With r2SCAN+rVV10, we obtain for triclinic BiMo2O7 (P-1, #2) a D_calc of 6.54 g/cc, a signed distance to the hull of all other phases (positive above) of 24 meV atom⁻¹, a crystal binding energy relative to isolated atoms of 5.40 eV per atom and a total DOS at the Fermi energy of 0.14 per eV per atom. Calculations on triclinic InAlNbTe5 (P-1, #2) with r2SCAN+rVV10 yield a D_calc of 5.68 g/cc, a signed distance to the hull of all other phases (positive above) of 166 meV atom⁻¹ and a crystal binding energy relative to isolated atoms of 3.54 eV per atom. With r2SCAN+rVV10, we obtain for monoclinic MoMn3AlAs4 (Cm, #8) a D_calc of 6.10 g/cc, a signed distance to the hull of all other phases (positive above) of 224 meV atom⁻¹, a crystal binding energy relative to isolated atoms of 3.83 eV per atom and a total DOS at the Fermi energy of 0.43 per eV per atom. With r2SCAN, we obtain for Sc2Ag3Ge3 (Amm2) a D_calc of 6.45 g/cc, a signed distance to the hull of all other phases (positive above) of 219 meV atom⁻¹, a crystal binding energy relative to isolated atoms of 3.77 eV per atom and a total DOS at the Fermi energy of 0.48 per eV per atom. With r2SCAN, we obtain for monoclinic MgBe8P6 (P2/c, #13) a D_calc of 2.30 g/cc, a signed distance to the hull of all other phases (positive above) of 12 meV atom⁻¹ and a crystal binding energy relative to isolated atoms of 3.90 eV per atom. With PBEsol, we obtain for rhombohedral AuIn2Sn (R-3m, #166) a D_calc of 8.89 g/cc, a signed distance to the hull of all other phases (positive above) of 57 meV atom⁻¹ and a total DOS at the Fermi energy of 0.36 per eV per atom. With r2SCAN+U, we obtain for NiCr2ZrO6 (P-3m1) a D_calc of 4.56 g/cc and a signed distance to the hull of all other phases (positive above) of 333 meV atom⁻¹. Calculations on rhombohedral ScB (R-3m, #166) with r2SCAN yield a D_calc of 3.36 g/cc, a signed distance to the hull of all other phases (positive above) of 25 meV atom⁻¹, a crystal binding energy relative to isolated atoms of 5.76 eV per atom and a total DOS at the Fermi energy of 0.50 per eV per atom. With r2SCAN, we obtain for YMoAlC (I4mm) a D_calc of 5.67 g/cc, a signed distance to the hull of all other phases (positive above) of 267 meV atom⁻¹, a crystal binding energy relative to isolated atoms of 5.44 eV per atom and a total DOS at the Fermi energy of 0.76 per eV per atom. Calculations on CoBe3O (P-4m2) with PBEsol yield a D_calc of 4.33 g/cc, a signed distance to the hull of all other phases (positive above) of 162 meV atom⁻¹ and a total DOS at the Fermi energy of 0.26 per eV per atom. Calculations on orthorhombic CaIrTe3 (Cmcm, #63) (no spin) with r2SCAN yield a D_calc of 7.86 g/cc, a crystal binding energy relative to isolated atoms of 3.96 eV per atom and a total DOS at the Fermi energy of 0.403 per eV per atom. With r2SCAN, we obtain for Ba2NbMoO6 (I41/amd) a D_calc of 6.79 g/cc, a signed distance to the hull of all other phases (positive above) of 11 meV atom⁻¹ and a crystal binding energy relative to isolated atoms of 6.24 eV per atom. With r2SCAN+U, we obtain for La2TbTiO6 (Cmc21) a D_calc of 6.29 g/cc and a signed distance to the hull of all other phases (positive above) of 91 meV atom⁻¹. Calculations on MgV2Se3 (P-6m2) with r2SCAN+rVV10 yield a D_calc of 5.30 g/cc, a signed distance to the hull of all other phases (positive above) of 18 meV atom⁻¹ and a crystal binding energy relative to isolated atoms of 4.48 eV per atom. Calculations on NaFeAlH6 (F-43m) with r2SCAN yield a D_calc of 2.46 g/cc, a signed distance to the hull of all other phases (positive above) of 213 meV atom⁻¹ and a crystal binding energy relative to isolated atoms of 2.59 eV per atom. With r2SCAN+rVV10, we obtain for hexagonal Bi2S5 (P63/mmc, #194) a D_calc of 5.61 g/cc, a signed distance to the hull of all other phases (positive above) of 263 meV atom⁻¹, a crystal binding energy relative to isolated atoms of 2.99 eV per atom and a total DOS at the Fermi energy of 0.31 per eV per atom.